First-principles data

Within HSE, the gallium rhodium oxide Ga3RhO6 (R-3) is found to have a theoretical direct band gap of 3.75 eV.